Calculated properties

When PtCd2O4 (Cmmm, No. 65) is calculated with r2SCAN (remark: without LO-TO splitting), the top zone-centre optical mode is 554 cm⁻¹.
We ran rVV10 on SbAsTe3 (C2/m, No. 12) (remark: without LO-TO splitting) and found that its top zone-centre optical mode is 169 cm⁻¹.